First-principles data

- Ta2W2Se7Te in P1, +2.4% uniaxial strain along [001]: rev-vdW-DF2 (remark: doubtful) density of states within about 0.4 eV of the Fermi energy 0.478 states/eV per atom